{"formula": "AsSeCl", "sg": "P3m1", "xc": "DFT (LDA)", "formation energy [eV atom⁻¹]": -0.48}